With r²SCAN, we obtain for PbGe7 (Pmm2) a DOS within ~0.2 eV of EF of 0.039 states/eV per atom.